Computed values

orthorhombic LiNOTi (Pmmn) by HSE06 (remark: doubtful) => direction-averaged hole mass mh (harmonic mean) 0.366 mₑ
W3Li2 (I4/mmm) by PBEsol => V/N 15.5 Å³ per atom
L12-ordered CoNi3 by r2SCAN+rVV10 (remark: doubtful: the cells may be in different spin or electronic states, so their differences needn't come from the stated change) => V/N 10.5 Å³ per atom
orthorhombic Al2GaNP2 (Imm2) by PET-OMAD-S+D3(BJ) (machine-learned potential) => V/N 16.3 Å³ per atom
orthorhombic CsNiO2Rb (Cmcm) by BEEF-vdW => total magnetic moment per atom 0.40 μB per atom
tetragonal AsGa5P4 (I-4m2), on the lattice of Al5P4As by r2SCAN => mean nearest-neighbor separation 2.381 Å, average Ga-site bond length (4 nearest neighbors) 2.387 Å
tetragonal CsF2 (I4/mmm) by PBEsol => V/N 20.5 Å³ per atom
tetragonal Al5Ti3 (P4/mmm) by r2SCAN+SOC => density of states N(E) averaged over approximately EF ± 0.2 eV 0.611 states/eV per atom